{"formula": "Lu7Te", "sg": "Cmcm", "case": "r2SCAN structure, axes a < b < c", "xc": "PBEsol", "remark": "a lower, magnetic state may exist", "Sharvin conductance per unit area through the (111) plane [×10¹⁵ S/m²]": 0.405}
{"formula": "•O≡Hf3 center near the interface of a-HfO2 with single-layer MoS2", "case": "1.8 Å into the amorphous HfO2 from interface 1, total charge 0, reaction: O-H + H′2 → O-H′ + HH′", "xc": "RPBE", "remark": "one path at one site in one model; not checked against measurements", "energy of the reaction's starting structure, taking the isolated uncharged passivated site plus H2 in vacuum as zero [eV]": 0.81, "TS energy vs. isolated neutral passivated site + H2(g) [eV]": 1.82, "relative energy of the final state (zero = neutral passivated site alone + H2 gas) [eV]": 0.89}
{"formula": "C at an interstitial site near the interface between (11-20)-oriented 4H-SiC and its SiO2 overlayer", "case": "0.9 Å into the amorphous SiO2 from interface 1, bonded to 1 C + 1 O at charge +2, bonded to 1 O at charge -2", "xc": "HSE06", "remark": "one site in one model; includes a wider rearrangement of the stack; the defect moves or rebonds away from this site; this method missed its lab check", "effective correlation energy U_eff at charge state +1 [eV]": -0.96}
{"formula": "Si(100)-(2×1), with one H on each dimer atom, after replacing 6.8 H per nm² by I", "case": "removal of one surface atom as SiI4(g), 1.18 nm² cell", "xc": "RPBE//r2SCAN+rVV10", "remark": "not checked against measurements; an upper bound", "energy cost of removal at the easiest site found, with any ligands abstracted from the surface [eV]": 3.16}
{"formula": "Fe migration along the Σ5 (310)[001] symmetric tilt grain boundary in fcc Cu", "xc": "r2SCAN", "remark": "this method missed its lab check", "energy difference between substitutional Fe and the most stable state of Fe there [eV]": 0.00, "energy difference between the substitutional Fe–vacancy pair on Cu sites and the most stable state of Fe there [eV]": 0.69, "energy of the Fe interstitial/interstitialcy relative to the lowest-energy Fe configuration there [eV]": 0.30}
{"formula": "the reactant complex of the gas-phase ligand exchange MoH2Cp2 + Al(CH3)2Cl → MoHCp2Cl + AlH(CH3)2", "case": "singlet", "xc": "ωB97X-D3(BJ)", "r_Mo–H (bond cleaved in the reaction) [Å]": 1.69, "Mayer bond order (MBO) of the Mo–H bond cleaved during the reaction": 0.70, "r_Al–Cl (bond cleaved in the reaction) [Å]": 2.21, "Mayer bond order (MBO) of the Al–Cl bond cleaved during the reaction": 0.93, "r(Mo–Cl) for the bond made in the reaction [Å]": 3.95, "molybdenum-chlorine bond order from Mayer analysis for the bond that the reaction forms": 0.03}
{"formula": "AlAs", "sg": "F-43m", "case": "extrinsic stacking fault on (111), repeated every 52 Å", "xc": "HSE06 on r2SCAN geometries", "theoretical bandgap of the fault-free crystal [eV]": 2.088}
{"formula": "dissociation of adsorbed cyclo[CCHCHCHCH] into cyclo[CCCHCHCH]* and H* on Mo(111)", "xc": "r2SCAN+rVV10//rev-vdW-DF2", "remark": "not checked against measurements", "reaction energy for separately adsorbed reactants and products [eV]": -0.84}
{"formula": "methylated a-SiO2 slab modeling SiOCH, bearing 2.8 Si-CH3 groups and 1.4 OH groups per nm²", "case": "reaction O-H* + RuCpEt(CO)2 → O-Ru(C5H5)(CO)2* + C2H6 (RuCpEt(CO)2 = dicarbonyl(cyclopentadienyl)(ethyl)ruthenium) at a full inhibitor layer of (dimethylamino)trimethylsilane (bound by SiMe3(NMe2) + H* → SiC3H9* + C2H7N; 0.7 per nm²), 1.45 nm² cell", "xc": "HSE06-D3(BJ)//r2SCAN+rVV10", "remark": "not checked against measurements; a higher saddle may lie on the way; an unconfirmed saddle; one patch of a glass that a learned potential made; the slab may have a lower form", "transition-state energy relative to the separated reactants [eV]": 2.28, "transition-state energy relative to the adsorbed state [eV]": 2.98, "change in transition-state energy on inhibition, inhibited minus uninhibited, most favourable site on each surface [eV]": 1.48}
{"formula": "(101) surface of anatase TiO2, initially clean, following adsorption of 5.2 HF nm⁻²", "case": "reaction HF(g) → HF(surface, split or whole), 1.16 nm² cell", "xc": "RPBE//r2SCAN+rVV10", "remark": "not checked against measurements", "mean energy change of the reaction on going from zero to this coverage [eV]": -0.78, "mean energy change of the reaction on going from 3.4 nm⁻² to this coverage [eV]": -0.78}
{"formula": "the gas-phase abstraction CuCl + SiCl3 → Cu + SiCl4", "xc": "PBE0-D3(BJ)//ωB97X-D3(BJ)", "remark": "the same calculation in ωB97M-V missed its lab check on activation energies", "enthalpy of activation at 298 K (doublet pathway, from separated reactants) [kJ mol⁻¹]": -68.8}
{"formula": "rutile TiO2 with 2 La for Ti and 1 O vacancy in 8 formula units", "case": "lowest arrangement found, (110) film clamped to the lattice of SnO2, space group P1", "xc": "PBEsol", "remark": "not checked against measurements; the rutile cell is probably only metastable; the rutile cell is partly reconstructed; for one orientation of the dopants", "theoretical band gap Eg [eV]": 2.78}
{"formula": "N_S in free-standing monolayer GaS", "xc": "rev-vdW-DF2", "preferred charge state when the Fermi level lies at the middle of the band gap [e]": -1}
{"formula": "Ni(100) slab, initially bare, with S surface coverage of 1.0 atoms per square nanometre", "case": "0.96 nm² cell", "xc": "r2SCAN+rVV10", "remark": "this method missed its lab check on level shifts", "electron work function [eV]": 5.13, "shift in work function (ΔΦ) caused by the surface modification [eV]": 0.07}
{"formula": "clean GaP(110) surface", "case": "reaction AsH3(g) → AsH2* + H* (dissociative adsorption; AsH2 goes to the Ga atom and H to the P atom) at two bonded surface atoms (bare Ga and bare P), 1.25 nm² cell", "xc": "r2SCAN+rVV10", "change in outward dipole moment per cell from the initial surface to the transition state [e Å]": 0.21, "change in the cell's outward dipole (with the products adsorbed, from the surface before the step) [e Å]": -0.04}
{"formula": "gas-phase reaction SnCl3(StBu) → SnCl3(SH) + Me2C=CH2", "xc": "r2SCAN-D4//PBE0-D3(BJ)", "remark": "not checked against measurements", "enthalpy of reaction at 298 K [kJ mol⁻¹]": 83.7}